Calculated properties

When the (100) facet of Ag₃F₈Fe (space group P1) (top layer F, then 3 F, from the bulk band edges) is calculated with HSE, the electron affinity is 8.76 eV.